DFT results

formula & case & functional & remark & quadrupole coupling C_Q of ¹⁷O [MHz] \\
\hline
a-InGaZnO$_{4}$ obtained at a quenching rate of 270 K ps⁻¹ & O atom (bonded to 1 In, 1 Ga and 1 Zn at 1.82 to 2.02 Å), defect-free, quenched sample 6 & HSE06 on r2SCAN geometries & such values missed their lab check; a learned potential made the glass & 5.79 \\